Relaxed structures from a DFT study of Ag on Ge's site at the 90° Shockley partial in Ge (Fd-3m)

They can include metastable forms and reference structures, such as a clean host or a free molecule. Learned potentials proposed many of the starting structures, and made any amorphous part.

The defect in the dipole's cell (AgGe575), relaxed in r2SCAN:
576
Lattice="19.6782 -19.7375 0.0104 21.9969 19.7375 -0.0297 0 0 16.0607" pbc="T T T"
Ge 20.492 -16.855 0.014
Ge 22.776 -16.016 0.013
Ge 15.707 -13.594 0.008
Ge 22.687 -13.555 0.008
Ge 18.028 -12.753 0.011
Ge 24.968 -12.686 0.006
Ge 11.003 -10.304 0.017
Ge 18.01 -10.281 0.008
Ge 24.95 -10.24 0.002
Ge 20.334 -9.455 0.005
Ge 20.377 -6.989 0.006
Ge 27.288 -6.971 -0.006
Ge 15.732 -6.164 0.001
Ge 22.704 -6.161 0
Ge 29.596 -6.159 0.015
Ge 8.615 -6.142 0.009
Ge 36.355 -3.847 0.009
Ge 8.532 -3.665 -0.001
Ge 15.839 -3.693 0.002
Ge 22.825 -3.696 0
Ge 29.671 -3.705 0.024
Ge 3.832 -2.873 0.021
Ge 18.212 -2.883 0
Ge 18.529 -0.429 0.008
Ge 1.126 0.415 0.031
Ge 7.668 2.922 -0.005
Ge 21.153 2.867 0
Ge 14.355 3.019 0.016
Ge 30.567 3.645 0.039
Ge 23.497 3.7 -0.002
Ge 37.77 3.669 -0.013
Ge 16.658 3.762 0.003
Ge 30.619 6.127 0.034
Ge 16.72 6.199 0.006
Ge 23.61 6.164 -0.002
Ge 32.979 6.926 -0.009
Ge 19.027 6.998 -0.002
Ge 25.949 6.979 0.001
Ge 19.052 9.445 0.002
Ge 25.983 9.449 -0.002
Ge 12.156 9.463 -0.016
Ge 14.457 10.259 0.02
Ge 21.354 10.277 -0.006
Ge 28.314 10.27 0.01
Ge 21.32 12.736 -0.007
Ge 28.29 12.747 -0.004
Ge 16.736 13.468 -0.003
Ge 23.624 13.565 -0.01
Ge 23.526 16.027 -0.012
Ge 18.909 16.827 -0.013
Ge 3.492 -0.409 0.083
Ge 7.949 0.453 0.072
Ge 14.432 12.693 0.05
Ge 31.964 -2.859 0.162
Ge 13.924 0.64 0.275
Ge 32.625 -0.51 0.766
Ge 11.604 0.65 1.306
Ge 34.866 -0.66 1.818
Ge 11.038 3.003 1.842
Ge 12.2 -6.085 1.943
Ge 12.238 -3.579 1.875
Ge 24.357 0.407 1.93
Ge 8.712 7.075 1.937
Ge 17.02 -16.864 2.013
Ge 19.319 -16.022 2.02
Ge 19.219 -13.562 2.015
Ge 26.119 -13.52 1.998
Ge 14.488 -12.809 2.015
Ge 21.524 -12.734 2.013
Ge 14.495 -10.309 2.009
Ge 21.498 -10.274 2.01
Ge 28.377 -10.239 1.981
Ge 16.833 -9.47 2.017
Ge 30.691 -9.483 2.001
Ge 9.836 -9.436 2.026
Ge 23.802 -9.436 2.01
Ge 30.692 -7.062 2.005
Ge 16.876 -6.988 2.02
Ge 23.84 -6.982 2.008
Ge 9.846 -6.926 2.013
Ge 19.222 -6.173 2.015
Ge 26.15 -6.159 2
Ge 5.036 -3.681 2.034
Ge 19.337 -3.704 2.018
Ge 26.256 -3.704 2.001
Ge 35.252 -3.053 2.03
Ge 21.687 -2.876 2.004
Ge 28.569 -2.898 2.032
Ge 7.36 -2.823 2.044
Ge 14.682 -2.819 1.987
Ge 21.982 -0.42 1.986
Ge 28.848 -0.436 1.957
Ge 17.493 0.419 2.036
Ge 39.357 0.41 1.981
Ge 4.257 2.892 2.014
Ge 17.717 2.877 2.014
Ge 24.649 2.864 1.999
Ge 34.141 3.501 1.99
Ge 20.038 3.698 2.009
Ge 27.033 3.653 1.996
Ge 6.503 3.773 1.98
Ge 13.268 3.898 1.997
Ge 34.145 6.031 1.989
Ge 27.121 6.137 2.001
Ge 20.147 6.156 2.006
Ge 13.295 6.304 2.01
Ge 15.606 7.033 2.012
Ge 22.464 6.992 2.004
Ge 29.497 9.45 2.024
Ge 15.611 9.462 2.022
Ge 22.502 9.455 2.005
Ge 17.912 10.26 2.014
Ge 24.822 10.284 2.002
Ge 17.878 12.7 2.017
Ge 24.799 12.752 2.001
Ge 20.159 13.55 2.003
Ge 27.118 13.588 2.003
Ge 20.06 16.003 1.996
Ge 22.337 16.847 1.994
Ge 22.01 19.31 1.998
Ge 32.98 -6.262 2.095
Ge 32.964 -3.833 2.148
Ge 15.179 -0.387 2.084
Ge 4.668 0.439 2.088
Ge 31.674 2.762 2.093
Ge 29.474 6.954 2.05
Ge 7.082 -0.351 2.197
Ge 31.138 0.341 2.462
Ge 11.742 -0.356 3.609
Ge 11.135 -2.765 3.91
Ge 27.68 0.383 3.929
Ge 35.821 0.352 3.867
Ge 9.883 3.858 3.863
Ge 9.868 6.282 3.921
Ge 20.497 -16.85 4.029
Ge 22.78 -16.01 4.031
Ge 15.717 -13.588 4.018
Ge 22.68 -13.556 4.022
Ge 18.037 -12.754 4.022
Ge 24.97 -12.725 4.015
Ge 11.003 -10.307 4.027
Ge 18.016 -10.285 4.02
Ge 24.936 -10.279 4.013
Ge 20.338 -9.461 4.018
Ge 27.23 -9.459 3.996
Ge 13.332 -9.434 4.008
Ge 20.379 -6.997 4.017
Ge 27.24 -7.029 4.007
Ge 13.352 -6.928 3.985
Ge 29.55 -6.293 4.009
Ge 22.699 -6.165 4.014
Ge 8.686 -6.052 4.032
Ge 15.715 -6.135 4.026
Ge 29.581 -3.886 4.022
Ge 15.794 -3.652 4.034
Ge 22.812 -3.706 4.01
Ge 8.674 -3.53 4.024
Ge 3.805 -2.88 4.032
Ge 18.189 -2.867 4.027
Ge 25.134 -2.88 4.003
Ge 3.471 -0.417 4.036
Ge 25.364 -0.421 3.981
Ge 38.21 -0.44 3.959
Ge 1.141 0.425 4.012
Ge 20.876 0.41 4.027
Ge 28.161 2.82 4.034
Ge 35.476 2.818 3.975
Ge 14.29 2.908 3.981
Ge 21.16 2.867 4.014
Ge 7.615 3.021 4.015
Ge 16.602 3.707 4.016
Ge 23.503 3.699 4.003
Ge 37.797 3.679 3.987
Ge 16.697 6.161 4.018
Ge 23.618 6.168 4.007
Ge 32.992 6.919 4.007
Ge 19.01 6.97 4.014
Ge 25.959 6.988 4.001
Ge 12.157 7.075 4.014
Ge 19.044 9.421 4.015
Ge 12.152 9.494 4.019
Ge 26.001 9.469 4.005
Ge 14.468 10.246 4.038
Ge 21.343 10.266 4.012
Ge 28.335 10.316 4.017
Ge 21.313 12.725 4.01
Ge 28.337 12.808 4.009
Ge 16.734 13.501 4.034
Ge 23.613 13.556 4.006
Ge 23.509 16.015 4.001
Ge 18.914 16.84 4.006
Ge 36.354 -3.798 4.056
Ge 18.504 -0.413 4.083
Ge 14.037 0.444 4.065
Ge 30.602 3.587 4.135
Ge 30.633 6.092 4.079
Ge 14.453 12.669 4.068
Ge 31.812 -2.986 4.177
Ge 8.047 0.633 4.3
Ge 31.223 -0.641 4.752
Ge 10.358 0.642 5.341
Ge 28.906 -0.635 5.764
Ge 10.918 2.985 5.871
Ge 17.005 -16.866 6.035
Ge 19.309 -16.03 6.038
Ge 19.212 -13.568 6.035
Ge 26.115 -13.506 6.038
Ge 14.544 -12.747 6.028
Ge 21.518 -12.743 6.032
Ge 14.522 -10.268 6.014
Ge 21.487 -10.284 6.03
Ge 28.382 -10.253 6
Ge 16.855 -9.451 6.026
Ge 23.791 -9.457 6.021
Ge 30.684 -9.457 6.035
Ge 9.837 -9.444 6.036
Ge 16.891 -6.981 6.023
Ge 23.818 -7.007 6.024
Ge 30.682 -7.035 6.041
Ge 9.846 -6.938 6.034
Ge 19.233 -6.17 6.024
Ge 26.123 -6.201 6.015
Ge 12.195 -6.093 6.01
Ge 26.187 -3.764 6.018
Ge 5.018 -3.697 6.03
Ge 19.348 -3.707 6.023
Ge 12.226 -3.589 5.985
Ge 28.488 -3.017 6.004
Ge 21.696 -2.876 6.02
Ge 35.181 -2.931 6.027
Ge 7.323 -2.817 6.021
Ge 34.912 -0.458 5.961
Ge 21.985 -0.422 6.029
Ge 24.314 0.425 6.004
Ge 39.369 0.409 5.961
Ge 4.26 2.904 6.029
Ge 17.7 2.87 6.028
Ge 24.629 2.879 6.018
Ge 13.229 3.743 5.998
Ge 20.031 3.687 6.019
Ge 26.999 3.693 6.013
Ge 34.308 3.659 6.024
Ge 6.512 3.796 6.043
Ge 20.144 6.148 6.02
Ge 34.221 6.137 6.013
Ge 13.264 6.189 6.006
Ge 27.105 6.164 6.017
Ge 15.573 6.984 6.026
Ge 22.464 6.981 6.015
Ge 29.456 6.98 6.046
Ge 8.726 7.051 5.957
Ge 15.597 9.424 6.04
Ge 22.501 9.446 6.016
Ge 29.492 9.466 6.027
Ge 17.903 10.232 6.022
Ge 24.82 10.271 6.013
Ge 17.882 12.673 6.021
Ge 24.793 12.74 6.011
Ge 20.158 13.549 6.016
Ge 27.108 13.576 6.012
Ge 20.07 16.009 6.013
Ge 22.349 16.851 6.012
Ge 22.048 19.32 5.994
Ge 32.985 -6.267 6.082
Ge 32.958 -3.845 6.132
Ge 14.639 -2.818 6.068
Ge 6.802 -0.379 6.129
Ge 4.497 0.435 6.07
Ge 17.326 0.424 6.096
Ge 31.98 2.805 6.128
Ge 14.898 -0.349 6.204
Ge 32.634 0.391 6.423
Ge 10.228 -0.388 7.62
Ge 27.912 0.358 7.84
Ge 10.857 -2.801 7.917
Ge 36.035 0.37 7.947
Ge 9.885 3.845 7.913
Ge 22.775 -16.017 8.047
Ge 15.722 -13.572 8.045
Ge 22.685 -13.556 8.041
Ge 18.041 -12.742 8.045
Ge 24.966 -12.69 8.038
Ge 11.005 -10.3 8.047
Ge 18.015 -10.273 8.041
Ge 24.944 -10.246 8.033
Ge 13.342 -9.459 8.025
Ge 20.337 -9.452 8.038
Ge 27.247 -9.427 8.008
Ge 13.379 -6.969 8.002
Ge 20.375 -6.988 8.038
Ge 27.273 -6.986 8.023
Ge 15.733 -6.163 8.033
Ge 22.7 -6.163 8.033
Ge 29.582 -6.185 8.045
Ge 8.616 -6.141 8.04
Ge 36.336 -3.807 8.006
Ge 8.533 -3.664 8.029
Ge 15.839 -3.692 8.034
Ge 22.812 -3.699 8.035
Ge 29.62 -3.738 8.05
Ge 18.213 -2.882 8.033
Ge 25.143 -2.873 8.024
Ge 18.53 -0.429 8.042
Ge 25.505 -0.424 7.953
Ge 38.341 -0.44 7.993
Ge 20.866 0.411 8.023
Ge 28.195 2.826 7.98
Ge 35.507 2.81 8.041
Ge 7.667 2.923 8.026
Ge 21.149 2.865 8.03
Ge 14.354 3.018 8.047
Ge 23.49 3.7 8.025
Ge 37.812 3.697 8.031
Ge 16.657 3.761 8.034
Ge 30.636 6.106 8.033
Ge 16.719 6.198 8.037
Ge 23.607 6.164 8.027
Ge 9.86 6.268 7.966
Ge 32.992 6.93 8.021
Ge 12.16 7.04 8.009
Ge 19.028 6.992 8.028
Ge 25.944 6.982 8.025
Ge 19.055 9.437 8.03
Ge 12.158 9.462 8.015
Ge 25.981 9.452 8.025
Ge 14.463 10.247 8.048
Ge 21.354 10.277 8.024
Ge 28.31 10.279 8.033
Ge 21.323 12.736 8.023
Ge 28.289 12.754 8.023
Ge 16.731 13.494 8.013
Ge 23.626 13.566 8.021
Ge 23.53 16.028 8.02
Ge 18.904 16.829 8.014
Ge 20.491 -16.854 8.05
Ge 3.834 -2.87 8.054
Ge 3.496 -0.406 8.119
Ge 1.132 0.417 8.072
Ge 7.949 0.453 8.103
Ge 30.608 3.606 8.052
Ge 14.442 12.678 8.076
Ge 31.935 -2.989 8.176
Ge 13.926 0.639 8.306
Ge 32.508 -0.643 8.678
Ge 11.604 0.649 9.336
Ge 34.795 -0.648 9.778
Ge 12.238 -3.579 9.906
Ge 11.038 3.002 9.872
Ge 26.119 -13.52 10.03
Ge 21.523 -12.734 10.047
Ge 14.495 -10.307 10.042
Ge 21.497 -10.274 10.043
Ge 28.376 -10.241 10.012
Ge 30.689 -9.487 10.032
Ge 23.802 -9.436 10.042
Ge 30.688 -7.067 10.039
Ge 23.838 -6.982 10.041
Ge 9.846 -6.927 10.043
Ge 19.221 -6.173 10.048
Ge 26.149 -6.16 10.032
Ge 12.2 -6.085 9.975
Ge 26.252 -3.706 10.033
Ge 35.233 -3.041 10.031
Ge 21.687 -2.876 10.043
Ge 14.682 -2.819 10.019
Ge 21.983 -0.42 10.029
Ge 28.789 -0.434 9.96
Ge 24.357 0.408 9.98
Ge 39.355 0.408 10.03
Ge 4.258 2.891 10.047
Ge 17.717 2.877 10.046
Ge 24.647 2.865 10.019
Ge 34.15 3.51 10.04
Ge 20.039 3.697 10.041
Ge 27.03 3.658 10.007
Ge 6.503 3.773 10.012
Ge 13.268 3.897 10.028
Ge 34.145 6.037 10.028
Ge 27.119 6.14 10.02
Ge 20.147 6.155 10.038
Ge 13.295 6.303 10.041
Ge 15.606 7.032 10.045
Ge 22.465 6.991 10.034
Ge 29.473 6.953 10.049
Ge 8.712 7.073 9.969
Ge 29.498 9.449 10.034
Ge 22.503 9.454 10.035
Ge 17.911 10.259 10.033
Ge 24.822 10.283 10.032
Ge 17.878 12.698 10.026
Ge 24.8 12.751 10.032
Ge 20.159 13.549 10.03
Ge 27.119 13.587 10.034
Ge 20.059 16.003 10.023
Ge 22.336 16.846 10.024
Ge 22.01 19.309 10.038
Ge 17.021 -16.866 10.063
Ge 19.319 -16.022 10.06
Ge 19.218 -13.562 10.052
Ge 14.489 -12.807 10.052
Ge 16.833 -9.47 10.051
Ge 9.837 -9.437 10.056
Ge 16.876 -6.988 10.053
Ge 32.983 -6.297 10.12
Ge 5.037 -3.681 10.066
Ge 19.336 -3.703 10.054
Ge 28.564 -2.898 10.067
Ge 7.361 -2.823 10.075
Ge 15.18 -0.387 10.117
Ge 4.672 0.439 10.123
Ge 17.495 0.419 10.071
Ge 31.674 2.792 10.129
Ge 15.611 9.461 10.056
Ge 32.972 -3.88 10.175
Ge 7.085 -0.352 10.229
Ge 31.077 0.381 10.326
Ge 11.741 -0.356 11.639
Ge 11.134 -2.765 11.941
Ge 35.706 0.291 11.924
Ge 9.883 3.857 11.894
Ge 24.973 -12.72 12.047
Ge 24.942 -10.271 12.045
Ge 13.328 -9.437 12.041
Ge 27.237 -9.447 12.027
Ge 20.38 -7 12.05
Ge 27.254 -7.012 12.038
Ge 13.351 -6.93 12.017
Ge 29.566 -6.267 12.042
Ge 22.702 -6.164 12.047
Ge 36.361 -3.827 12.045
Ge 22.82 -3.704 12.046
Ge 25.147 -2.875 12.04
Ge 38.151 -0.45 11.98
Ge 25.4 -0.419 12.023
Ge 1.145 0.423 12.045
Ge 27.728 0.393 11.986
Ge 28.144 2.843 12.047
Ge 35.425 2.773 12.045
Ge 14.291 2.908 12.012
Ge 21.164 2.868 12.045
Ge 7.617 3.021 12.046
Ge 16.603 3.708 12.048
Ge 23.51 3.698 12.032
Ge 37.758 3.65 12.03
Ge 23.621 6.167 12.036
Ge 9.868 6.281 11.953
Ge 32.981 6.915 12.044
Ge 19.009 6.974 12.043
Ge 25.963 6.986 12.03
Ge 12.157 7.073 12.045
Ge 19.041 9.425 12.041
Ge 26.002 9.466 12.034
Ge 21.343 10.265 12.042
Ge 28.338 10.305 12.041
Ge 21.311 12.724 12.039
Ge 28.339 12.8 12.036
Ge 16.734 13.481 12.041
Ge 23.613 13.554 12.036
Ge 23.507 16.013 12.031
Ge 18.909 16.839 12.029
Ge 20.501 -16.851 12.064
Ge 22.782 -16.008 12.064
Ge 15.699 -13.611 12.056
Ge 22.683 -13.554 12.054
Ge 18.023 -12.766 12.056
Ge 11.001 -10.311 12.059
Ge 18.01 -10.295 12.053
Ge 20.334 -9.465 12.05
Ge 8.685 -6.055 12.062
Ge 15.713 -6.136 12.058
Ge 29.62 -3.849 12.056
Ge 15.793 -3.653 12.066
Ge 8.674 -3.532 12.055
Ge 3.804 -2.883 12.063
Ge 18.188 -2.867 12.061
Ge 3.473 -0.419 12.068
Ge 18.506 -0.413 12.119
Ge 14.036 0.445 12.095
Ge 20.88 0.411 12.067
Ge 30.614 6.12 12.082
Ge 16.697 6.162 12.051
Ge 12.151 9.493 12.051
Ge 14.465 10.246 12.073
Ge 14.448 12.669 12.109
Ge 31.864 -2.956 12.175
Ge 30.549 3.636 12.152
Ge 8.049 0.632 12.331
Ge 31.437 -0.54 12.577
Ge 10.359 0.642 13.373
Ge 29.081 -0.586 13.775
Ge 10.919 2.984 13.902
Ge 14.507 -10.292 14.045
Ge 28.383 -10.25 14.03
Ge 26.143 -6.177 14.046
Ge 12.193 -6.094 14.041
Ge 26.235 -3.734 14.049
Ge 12.224 -3.59 14.016
Ge 28.545 -2.96 14.04
Ge 34.829 -0.658 14.006
Ge 24.341 0.421 14.044
Ge 39.342 0.395 13.977
Ge 13.229 3.743 14.029
Ge 20.035 3.691 14.049
Ge 26.998 3.693 14.049
Ge 34.179 6.075 14.048
Ge 13.264 6.189 14.037
Ge 27.105 6.164 14.05
Ge 22.467 6.981 14.046
Ge 8.727 7.053 13.987
Ge 22.502 9.445 14.047
Ge 24.823 10.268 14.044
Ge 17.878 12.673 14.047
Ge 24.793 12.736 14.041
Ge 20.155 13.546 14.045
Ge 27.11 13.568 14.042
Ge 20.062 16.005 14.041
Ge 22.342 16.849 14.039
Ge 22.032 19.317 14.015
Ge 16.994 -16.879 14.065
Ge 19.299 -16.036 14.067
Ge 19.209 -13.573 14.065
Ge 26.117 -13.504 14.069
Ge 14.507 -12.781 14.059
Ge 21.517 -12.742 14.063
Ge 21.491 -10.281 14.06
Ge 16.843 -9.465 14.056
Ge 30.683 -9.454 14.064
Ge 9.835 -9.446 14.068
Ge 23.797 -9.448 14.052
Ge 16.887 -6.99 14.053
Ge 23.834 -6.995 14.054
Ge 30.683 -7.031 14.074
Ge 9.845 -6.94 14.065
Ge 19.23 -6.174 14.054
Ge 32.974 -6.243 14.118
Ge 5.018 -3.704 14.059
Ge 19.349 -3.71 14.054
Ge 35.239 -3.045 14.057
Ge 21.699 -2.876 14.052
Ge 7.322 -2.819 14.051
Ge 14.636 -2.818 14.098
Ge 22.003 -0.422 14.063
Ge 4.5 0.435 14.1
Ge 17.323 0.425 14.127
Ge 31.746 2.737 14.14
Ge 4.263 2.904 14.059
Ge 17.703 2.87 14.059
Ge 24.633 2.878 14.05
Ge 34.159 3.565 14.059
Ge 6.514 3.796 14.074
Ge 20.144 6.154 14.05
Ge 15.572 6.987 14.059
Ge 29.456 6.977 14.081
Ge 15.594 9.428 14.075
Ge 29.491 9.462 14.058
Ge 17.901 10.233 14.05
Ge 32.956 -3.814 14.179
Ge 6.803 -0.381 14.16
Ge 14.896 -0.349 14.234
Ag 32.63 0.44 14.499
Ge 10.228 -0.388 15.651
Ge 10.856 -2.801 15.947
Ge 35.981 0.315 15.946
Ge 28.002 0.361 15.869
Ge 9.885 3.845 15.942
Ge 27.253 -9.416 16.038
Ge 13.378 -6.971 16.031
Ge 25.16 -2.865 16.05
Ge 25.562 -0.42 15.984
Ge 38.316 -0.447 16.01
Ge 20.865 0.412 16.047
Ge 28.188 2.837 16.029
Ge 35.457 2.763 16.038
Ge 9.86 6.268 15.996
Ge 12.16 7.041 16.039
Ge 13.338 -9.462 16.054
